Q: What does r2SCAN with half a core hole give for an O atom (neighbours Ga at 1.86 Å (which has 4 O), Ga at 1.90 Å (5 O), Ga at 2.13 Å (5 O), Zn at 2.15 Å (3 O); 3.45 Å from the defect) at an O vacancy (charge 0; the missing O was bonded to 2 Ga and 1 Zn; nearest metals Zn at 1.6 Å, Ga at 1.7 Å, Ga at 1.7 Å, Ga at 3.2 Å and Ga at 3.7 Å) in amorphous Ga-Zn mixed oxide with a molar Ga-to-Zn ratio of 5:1 (remark: such values missed their lab check; a learned potential made the glass)?
A: The shift of the onset of the O K-edge absorption (relative to the same atom without the defect) is -0.55 eV and the shift of the centroid of the O K-edge absorption (relative to the same atom without the defect) is 0.05 eV.

Task: estimate the r2SCAN+rVV10 result for the band of the antisymmetric N-H stretch of NH2 bonded to Hf (one mode per cell) at the reacting site before the step N-Hf(NH2)(NEtMe)2* + NH3 → N-Hf(NH2)2(NEtMe)* + HNEtMe (earlier: Hf(NEtMe)4 binds at N-H and loses NEtMe as HNEtMe, then NH3 replaces the grafted group's NEtMe with NH2, releasing HNEtMe) on β-Si3N4(0001) with 6.0 NH2/nm² and 6.0 NH/nm² (cell area 1.5 nm²).
Answer: mean length of the stretching bonds 1.014 Å and Cartesian force constant between the bond's two atoms (along the bond) 41.2 eV/Å²

Task: estimate the HSE06 result for the (Ti_Hf–H_i) defect complex in hafnon (HfSiO4) (most stable configuration of each charge state) (remark: not checked against measurements).
Answer: relaxation volume (charge 0) 0.4 Å³

Q: What does PBEsol give for Mn at the Σ9 (114)[1-10] symmetric tilt grain boundary in fcc Rh (0.82 solute atoms per nm²) (remark: the same calculation in r2SCAN missed its lab check)?
A: The segregation energy from its most stable site in bulk Rh (negative if bound) (most stable site) is -0.07 eV.

Q: What does r2SCAN give for GaN (hexagonal, P63mc) with 2.78% B occupancy on the Ga site (1.2×10²¹ cm⁻³) (periodic neutral impurities, r2SCAN lattice of the undoped host) (remark: not checked against measurements)?
A: The mean linear lattice strain if the cell were freed is -0.516 %, the lattice strain along c if the cell were freed is -0.526 %, the lattice strain perpendicular to c if the cell were freed is -0.512 %, the linear lattice strain per dopant density is -4.23 Å³ and the calculated change in the band gap from the dopants' lattice strain alone is 0.104 eV.

Task: estimate the r2SCAN result for an O atom (bonded to 1 In and 2 Ga at 1.86 to 2.11 Å) in amorphous 2:3:1 indium-gallium-zinc oxide (melt-quench model no. 7, without defects) (remark: such values missed their lab check; a learned potential made the glass).
Answer: quadrupole coupling C_Q of ¹⁷O 4.01 MHz and field-gradient asymmetry η 0.81

Task: estimate the r2SCAN ΔSCF on r2SCAN+rVV10 geometries result for a C atom (bonded to H and 2 C) of intact adsorbed hexafluoroacetylacetone (enol) on hydroxylated monoclinic HfO2 (001) facet with 7.6 μ-OH groups per nm² (adsorption density 0.95 nm⁻²) (remark: not checked against measurements; at best metastable, as a reacted form is lower).
Answer: core-level C 1s binding-energy shift (relative to C bonded to H and 2 C in gaseous Hhfac) -2.28 eV, initial-state part of the C 1s shift (relative to C bonded to H and 2 C in gaseous Hhfac) -0.84 eV and final-state (screening) part of the C 1s shift (relative to C bonded to H and 2 C in gaseous Hhfac) -1.44 eV

Q: What does RPBE on r2SCAN geometries give for Ag migration by the vacancy mechanism in ZrB2 (space group P6/mmm) (on Zr's site, paired with a vacancy of Zr) (remark: not checked against measurements; may not be converged with the cell's size)?
A: The solute-vacancy binding energy (positive if they attract) is 0.05 eV.

Task: estimate the r2SCAN result for a Ga atom (with a share of the trapped electrons; neighbours O at 1.86, 1.87 and 1.88 Å; nearest metal Zn at 2.58 Å; 1.71 Å from the defect) at an O vacancy with one H 2.9 Å away (charge -1; as H on metal; the missing O was bonded to 1 Ga and 3 Zn; the metals nearest to the vacant site are Zn at 1.7 Å, Ga at 1.7 Å, Zn at 1.7 Å, Zn at 2.6 Å and Zn at 2.9 Å) in amorphous In-Ga-Zn oxide (In:Ga:Zn = 1:3:6) (remark: such values missed their lab check; a learned potential made the glass; metals trap two of the electrons, and in HSE06 such forms are almost never as stable as charge +1).
Answer: quadrupole coupling C_Q of ⁷¹Ga -7.5 MHz and field-gradient asymmetry η 0.54

Q: What does rev-vdW-DF2 give for the elementary step Ru(cymene)(chd)(ads) → Ru(cyclo[C(CH(CH2)(CH3))CHCHC(CH3)CHCH])(chd)(ads) + H(ads) on Ru(10-15) at a NH precoverage of 5.9 nm⁻² (1.69 nm² cell, chd: 1,3-cyclohexadiene, cymene: p-cymene) (remark: the layer rearranges into a higher form than its reference, and a lower one may exist; the search may have missed a lower arrangement of the layer; a lower path, on which other bonds change too, may exist)?
A: The C-H distance in the transition state (breaking bond) is 1.45 Å, the magnitude of the transition state's imaginary frequency (rigid slab) is 752 cm-1, the net Bader charge on the adsorbate in the transition state is -0.92 e and the zero-point correction to the forward barrier is -0.14 eV.

Task: estimate the transition-state theory on r2SCAN+rVV10 result for the reaction H* + H* → H2(g) (recombinative desorption) at two top atoms that face each other across a trough (In-H and As-H) on otherwise clean InAs(110) (1.57 nm² cell) (remark: this method missed its lab check on barriers).
Answer: log10 of the rate constant of crossing the barrier in s⁻¹ (400 °C) 8.7, log10 of the rate constant of crossing the barrier in s⁻¹ (550 °C) 9.5 and log10 of the rate constant of crossing the barrier in s⁻¹ (700 °C) 10.0

Q: What does rev-vdW-DF2 give for the band of the wag of CH2 bonded to C and N (mixed with the umbrella of CH3 bonded to C; 4 modes per cell) at the reacting site after the step Hf(NEtMe)4 → Hf(NEtMe)3* + NEtMe* on pristine Ge(100) in the p(2×2) asymmetric-dimer structure (cell area 1.3 nm²) (remark: not checked against measurements; the product may have lower forms)?
A: The infrared intensity (per cell, field normal to the surface) is 4.4 km/mol.

Q: What does PBEsol + non-self-consistent spin-orbit coupling on rescaled r2SCAN geometries give for an unsupported Ø 1.04 nm nanowire with [110] axial orientation, made of TaC (space group Fm-3m) (24 atoms/cell, cell formula Ta12C12)?
A: The density of states at the Fermi level is 0.555 states/(eV atom).

Task: estimate the HSE06 result for interstitial O in amorphous In-Ga-Zn oxide (In:Ga:Zn = 3:2:1) (at a site where it rests at charge 0 as a peroxide ion, with O bonded to Ga at 1.88 Å, In at 2.26 Å, and O bonded to In at 2.10 Å, In at 2.24 Å, Fermi level at the conduction band minimum, against ½O2) (remark: a learned potential made the glass; not checked against measurements, and a related check on crystals missed; one site in one model).
Answer: formation energy (charge 0) 0.78 eV and formation energy (charge -2) -0.95 eV

Task: estimate the harmonic transition-state theory on optB88-vdW//rev-vdW-DF2 result for the reaction SiHCl3* → SiHCl2* + Cl* on Si-terminated IrSi(011) (axes b < a < c) precovered with 7.6 Cl per nm² (1.57 nm² cell) (remark: the same calculation in rev-vdW-DF2 missed its lab check on clean surfaces' barriers; the layer rearranges into a higher form than its reference, and a lower one may exist; may be too fast, as any rise to the separated fragments isn't counted).
Answer: log10 of the forward rate constant in s⁻¹ (200 °C) -8.6, log10 of the forward rate constant in s⁻¹ (300 °C) -5.1, log10 of the forward rate constant in s⁻¹ (400 °C) -2.6 and log10 of the reaction probability per collision from the gas (300 °C, if the layer doesn't block it) -17.4

Q: What does RPBE on r2SCAN+rVV10 geometries give for (001)-oriented polar orthorhombic HfO2 (space group Pca2_1) between short-circuited titanium-terminated TiC(111) electrodes (thickness: 8 cation planes, electrodes: TiC (B1) strained to the film, model: abrupt single-domain, P reference: cubic fluorite) (remark: the same calculation in HSE06 missed its lab check; the film became distorted at an interface)?
A: The electron barrier (interface that the polarization points away from) is 1.02 eV, the electron barrier (interface that the polarization points toward) is 0.52 eV, the hole barrier (interface that the polarization points away from) is 3.51 eV and the hole barrier (interface that the polarization points toward) is 4.01 eV.